{"compound": "ZrNi₂Be₃ (213̄0) surface", "space_group": "No. 191", "method": "r²SCAN+rVV10", "surface formation energy [J/m²]": 2.77}
{"compound": "Ti₂InC MAX phase (101̄1) surface", "method": "r²SCAN", "surface formation energy [J/m²]": 2.03}
{"compound": "ordered Mg₀.₅Zn₀.₅Br₂ (110) surface", "space_group": "No. 63", "method": "r²SCAN", "surface formation energy [J/m²]": 0.08}
{"compound": "Cs₂HgZn₂SiTe₆ (101̄) surface", "space_group": "No. 15", "method": "r²SCAN+rVV10", "remark": "perhaps lowered by a distortion", "surface formation energy [J/m²]": 0.32}
{"compound": "RbKBi2O6", "space_group": "P4/mmm", "system": "(201) surface", "method": "r²SCAN", "surface formation energy [J/m²]": 0.81}
{"compound": "Ru₇IrO₁₆ (110) surface", "space_group": "No. 71", "method": "r²SCAN", "surface formation energy [J/m²]": 1.80}
{"compound": "Ni2In-type MnCoSi", "space_group": "P63/mmc", "system": "(10-13) surface", "method": "r²SCAN", "surface formation energy [J/m²]": 1.67}
{"compound": "Zn₆GaAlSb₄Te₅ (011) surface", "space_group": "No. 4", "method": "r²SCAN+rVV10", "remark": "may be polar", "surface formation energy [J/m²]": 0.53}